Computed values

Ag substituting for Li in LiH2AsOF6 (space group Imma) (1 in 4) was studied in DFT (PBEsol), where its substitution energy equals 4.29 eV.